At the r2SCAN level, the point defect Alᵢ in corundum-type gallium oxide (charge state +3) shows a distance from Al to O (the 6 nearest O) of 1.89 Å, a stretching force constant between Al and O (the 6 nearest O) of 4.9 eV/Å², a distance from Al to Ga (the 2 nearest Ga) of 2.40 Å and a stretching force constant between Al and Ga (the 2 nearest Ga) of 10.0 eV/Å². According to HSE06, vanadium (V, which isn't a vacancy) on Si's site in 4H-SiC in P63mc (in its lowest form at each charge) (remark: not checked against measurements) has a transition level above valence band (0/-1) of 1.98 eV, a pressure coefficient of the transition level's height above the valence band (0/-1) of 16 meV/GPa and a pressure coefficient of the transition level's depth below the conduction band (0/-1) of -13 meV/GPa. According to r2SCAN+rVV10 with HSE06 band edges, the point defect In_{Bi} in rhombohedral bismuth telluride in R3̄m, rhombohedral (remark: a further charge may be stable; a charge may not be stable; this method missed its lab check) has a highest stable charge of 0.00 e and a lowest stable charge of -1 e. At the r2SCAN level, an O atom (bonded to 4 Zn; 3.21 Å from the defect) at an O vacancy holding one H (charge -1; as H on metal; the missing O was bonded to 3 In and 1 Zn; nearest metals In at 2.0 Å, In at 2.1 Å, Zn at 2.4 Å, Zn at 3.2 Å and Zn at 3.2 Å) in amorphous 2:1:3 indium-gallium-zinc oxide (remark: such values missed their lab check; a learned potential made the glass; it may ionize in a larger cell; metals trap two of the electrons, and in HSE06 such forms are almost never as stable as charge +1; includes a lasting rearrangement of the glass) shows a quadrupole coupling C_Q of ¹⁷O of 1.80 MHz and a field-gradient asymmetry η of 0.71. According to HSE06, Zn on Al's site near the interface of amorphous Al2O3 on amorphous InGaZnO4 (2.0 Å into the amorphous Al2O3 from interface 2, at a site bonded to 4 O) (remark: one site in one model) has a net spin moment (charge state -1) of 0.00 μB, a length of the Zn atom's shortest bond, to O (charge state -1) of 1.847 Å and an intrinsic atomic orbital (IAO) charge of the Zn atom (charge state -1) of 1.56 e. At the r2SCAN level, a Zn atom (bonded to 3 O and 1 H; to 4 O without the defect; 1.69 Å from the defect) at an O vacancy holding two H (charge 0; as two H on metals; the missing O was bonded to 1 Ga and 3 Zn; nearest metals Ga at 1.7 Å, Zn at 2.2 Å, Zn at 2.4 Å, Zn at 2.5 Å and Zn at 3.3 Å) in amorphous Ga-Zn oxide (Ga:Zn = 1:2) (remark: such values missed their lab check; a learned potential made the glass; includes a lasting rearrangement of the glass) shows a quadrupole coupling C_Q of ⁶⁷Zn of -19.3 MHz and a field-gradient asymmetry η of 0.04. At the HISS level, interstitial H near the Si₃N₄/Si(001) interface (a-Si₃N₄ at 0.4 Å from interface 1, q = +1 with 1 bonded N, q = -1 with 1 bonded Si, Fermi level at EV(Si), against gas-phase H₂ molecules) (remark: one site in one model; its depth differs with its charge; not checked against measurements) shows a formation energy (charge +1) of -0.59 eV. According to HSE06, the Cl dopant at the O site of amorphous Ga-Zn-O with cation ratio Ga:Zn = 1:5 (site: O, original bonds: O–Ga 1.80 Å, O–Ga 1.82 Å, O–Zn 1.96 Å) (remark: a learned potential made the glass; not checked against measurements; one site in one model; includes a lasting rearrangement of the glass) has a Fermi level, counted upwards from the conduction band minimum, at which the ion takes two electrons and parts into a neutral O vacancy and a distant ion (charge +1) of 0.47 eV. At the r2SCAN+rVV10 level, the band of the bend of OH bonded to Si (mixed with the antisymmetric Al-O stretch of OH bonded to Al; the lower in wavenumber of 2 such; one mode per cell) at the reacting site before the step Al-O-H* + Hf(NMe2)4 → Al-O-Hf(NMe2)3* + HNMe2 (earlier: AlMe3 monomer binds at O-H and loses Me as CH4, then H2O replaces the grafted group's Me with OH, releasing CH4 (twice)) on α-cristobalite SiO2(101) with 4.9 single silanols per nm² (1.6 nm² cell) (remark: such values missed their lab check in r2SCAN+rVV10; less sure, as it couples to atoms that were held) shows a harmonic wavenumber of 840 cm-1. According to r2SCAN+rVV10, the reaction I(g) → I(surface) on initially unpassivated, dimerized silicon (100) in the buckled p(2×2) structure, after adsorbing 8.5 iodine atoms per nm² (1.18 nm² slab cell) (remark: this method missed its lab check on metals; a rebuilt layer, which a real surface needn't reach) has a mean reaction energy (from zero up to this coverage) of -2.51 eV. At the LC-ωPBE-D3(BJ)/SMD//B3LYP-D4 level, the combined attack of HF and H₃O⁺ on a SiH(OH)₂-GeH₃ cluster representing SiGe with Si–Ge bond rupture in aqueous medium (with 3 extra water molecules treated explicitly, 1 mol L⁻¹ preassembled etchant, via an associative pathway) (remark: this method missed its lab check; ωB97M-V's barriers for Ge and SiGe are far above those from measured etch rates) shows a Gibbs energy barrier at 25 °C (largest rise from the reactants or any minimum reached first) of 97.2 kJ/mol and a log10 of the Eyring rate per bond in s⁻¹ (25 °C, 1 mol/L of preassociated etchant) of -4.2. At the transition-state theory on r2SCAN on r2SCAN+rVV10 geometries level, one NH3 molecule in silicon-rich amorphous SiN:H network in which H makes up 13% of the atoms (Si₅₂N₅₆H₁₆ cell) (remark: not checked against measurements; the glass is a bond-switching model; may hold only below about 10^5 Pa; for the intact gas, which may also react with the glass; uncertain by an order of magnitude or more; a real film may be far more permeable; in some cells the gas only turns or shifts at the saddle, or a lower path may be missing, or the gas reacts beyond the saddle, or one of the path's saddles is unconfirmed, so the barrier may be too low) shows a log10 of the permeability in mol/(m s Pa) (dilute gas, 25 °C, median over 5 cells) of -76.7. At the HSE06 (relaxed in HSE06) + transition-state theory with r2SCAN prefactors level, hydrogen interstitial (H_i) in a-In-Al-Zn-O with In:Al:Zn = 3:1:2 (154-atom cell, configuration 1) (remark: a learned potential made the glass; the activation energy is too high, to judge by measurements on In-Ga-Zn oxides) shows a log10 of the defect's diffusivity in cm²/s (charge +1, at 100 °C) of -18.3, a log10 of the defect's diffusivity in cm²/s (charge +1, at 200 °C) of -14.7, a log10 of the defect's diffusivity in cm²/s (charge +1, at 300 °C) of -12.4 and a log10 of the defect's diffusivity in cm²/s (charge +1, at 400 °C) of -10.8. According to r2SCAN, a Si dangling bond (backed by three Si) with added Cl near the interface of Si2N2O on Si(001) (1.0 Å into the Si from interface 2) (remark: one site in one model; the site was built around H, so may be tight; a lower structure may be missing; not checked against measurements) has a binding energy (positive if bound) relative to a free Cl atom (charge 0 before and after) of 2.69 eV, a binding energy (positive if bound) relative to a free Cl atom (Fermi level at the VBM of Si) of 2.69 eV, a binding energy (positive if bound) relative to a free Cl atom (Fermi level at mid-gap of Si) of 2.69 eV and a binding energy (positive if bound) relative to a free Cl atom (Fermi level at the CBM of Si) of 2.60 eV. According to r2SCAN on r2SCAN+rVV10 geometries, a free-standing (010) film of 6 cation layers cut from polar orthorhombic (Pca21) HfO2 (polar axis c, with 1 NH3 taken up on each face per 26 Å² cell) (remark: not checked against measurements; the bare film is only metastable) has an energy change from the bare film (per NH3 taken up, negative if favorable) of -1.595 eV. According to CCSD(T)//ωB97X-D3(BJ), the gas-phase dissociative ionization e⁻ + GeCl3(OEt) → GeCl3 + OEt⁺ (rearranged) + 2 e⁻ (remark: not checked against measurements) has a thermochemical threshold energy at 0 K of 10.16 eV. According to harmonic transition-state theory on RPBE//rev-vdW-DF2, Al(CH3)2Cp(ads) → Al(CH3)Cp(ads) + CH₃(ads) on RuAl(110) with mixed Al/Ru termination (remark: an adsorbate's ring lies on the surface, and has nearly left its metal; no saddle was found on the path) has a log10 of the forward rate constant in s⁻¹ (200 °C) of 13.0, a log10 of the forward rate constant in s⁻¹ (300 °C) of 13.1, a log10 of the forward rate constant in s⁻¹ (400 °C) of 13.1 and a log10 of the backward rate constant in s⁻¹ (300 °C, per site at unit coverages) of 11.2. At the r2SCAN on HSE06 geometries level, O on C's site next to a vacancy of C in C in Fd-3m (charge +1, spin 1/2, about Cs symmetry, nucleus: C with 4 C at 1.53 to 1.55 Å, 2.42 Å from the atom with the most spin, mean of 2 alike, the higher in isotropic coupling's size of 2 such) (remark: may be spin-contaminated) shows a net spin on the atom (in its Voronoi cell) of 0.038 electrons. According to HSE06, the point defect Sc_{Hf} in zircon-type hafnium silicate (spin magnetic moments of 1 and 0 μB in charge states 0 and -1, respectively) (remark: the same atoms are lower as another defect) has a transition level above valence band (0/-1) of 0.41 eV and a transition level below conduction band (0/-1) of 6.83 eV. At the r2SCAN on r2SCAN+rVV10 geometries level, an O atom (bonded to C and Hf) of intact adsorbed Hf(OiPr)4 on bare Mo(110) surface (coverage 0.65 × 10¹⁴ cm⁻²) shows a Bader charge of O (ground state) of -1.23 e. At the r2SCAN+rVV10 level, the reaction Pb* + 2 F* + 2 H2(g) → Pb vacancy + PbH2(g) + 2 HF(g) at a top Pb atom (originally bonded to 7 F) on β-PbF₂ (111) surface (1.35 nm² slab cell) (remark: this method missed its lab check on which materials etch; may include a rearrangement of the surface; the vacancy's form may be peculiar to r2SCAN+rVV10) shows an overall reaction energy per atom removed of 5.03 eV. At the HSE06 level, the Cl_{O}–Y_{Al} center in corundum (alumina) (charge +2, spin 1/2, about C1 symmetry, nucleus: Y with 9 O at 2.07 to 3.01 Å and 1 Cl at 2.55 Å, part of the defect, 4.1 Å from the atom with the most spin) (remark: the isotropic part lacks core polarization) shows a principal ⁸⁹Y hyperfine value (smallest in size) of -6.17 MHz, a principal ⁸⁹Y hyperfine value (middle in size) of -6.24 MHz and a principal ⁸⁹Y hyperfine value (largest in size) of -15.0 MHz. According to transition-state theory on ωB97M-V//r2SCAN+rVV10, the etch step NF3(g) → 2 F (each on 1 Ti) + NF (on 1 O), with the surface's Ti-O parted (NF3 breaking its N-F bond) on clean (110) facet of rutile-structured TiO₂ (1.15 nm² slab cell) (remark: not checked against measurements; sensitive to the slab's thickness) has a log10 of the rate of crossing the barrier in s⁻¹ (from the gas at 1 Torr, per free site, 25 °C) of -9.2, a log10 of the rate of crossing the barrier in s⁻¹ (from the gas at 1 Torr, per free site, 250 °C) of -4.5, a log10 of the rate of crossing the barrier in s⁻¹ (from the gas at 1 Torr, per free site, 600 °C) of -1.8, a log10 of the rate constant of crossing the barrier in s⁻¹ (from the adsorbed state, 25 °C) of -5.4, a log10 of the rate constant of crossing the barrier in s⁻¹ (from the adsorbed state, 250 °C) of 2.3 and a log10 of the rate constant of crossing the barrier in s⁻¹ (from the adsorbed state, 600 °C) of 6.4. At the BEEF-vdW on rev-vdW-DF2 geometries level, an ordered monolayer of the phosphonic acid C12H27O3P (R-PO(OH)2 → RPO3H* + H*, R = dodecyl, H* on a surface anion) on bare MgO(100) surface (4.55 molecules per square nanometre, with 2 in the computational cell) (remark: this kind of calculation missed its lab check; such changes were mostly too negative; protons moved, so the layer isn't quite the equation's product; the molecules pull a cation off the surface, and may etch it) shows a change in work function on coating (the step in the vacuum level, with no band bending) of 0.18 eV.